Computed values

1. bare TiN(100), reaction [C2H3O2]* + Zr(NMe2)4 → NMe2* + [C2H3O2]Zr(NMe2)3* (Zr(NMe2)4 = tetrakis(dimethylamido)zirconium) at a full inhibitor layer of acetic acid (bound by AcOH → C2H3O2* + ½ H2; 5.6 per nm²), less one molecule per cell,, 1.78 nm² cell, gas at 10 Pa: transition-state theory on rev-vdW-DF2//r²SCAN+rVV10 (remark: not checked against measurements; from a constrained structure, not a true saddle; its electronic state is in doubt; the top may be a constrained point on the way into the layer; with estimated vibrations) Arrhenius activation energy for reaction from the adsorbed state (250 °C) 0.69 eV, lg(k/s⁻¹) for the reaction starting from the adsorbed state, 250 °C 0.8, log₁₀ of the forward reaction rate per surface site (s⁻¹) at 250 °C, back reaction ignored -5.6
2. SiOCH, modeled as methylated amorphous SiO2 with 2.8 Si-CH3 and 1.4 OH per nm², reaction O-H* + Ru(acac)3 → O-Ru(acac)2* + Hacac (Ru(acac)3 = tris(acetylacetonato)ruthenium) at a full inhibitor layer of (dimethylamino)trimethylsilane (bound by SiMe3(NMe2) + H* → SiC3H9* + C2H7N; 0.7 per nm²), 1.45 nm² surface unit cell, gas-phase pressure of 10 Pa: transition-state theory on rev-vdW-DF2//r²SCAN+rVV10 (remark: not checked against measurements; an unconfirmed saddle; crowded by its periodic images; one patch of a glass that a learned potential made; the slab may have a lower form; with estimated vibrations) Arrhenius activation energy for reaction from the adsorbed state (250 °C) 1.76 eV, lg(k/s⁻¹) for the reaction starting from the adsorbed state, 250 °C -6.6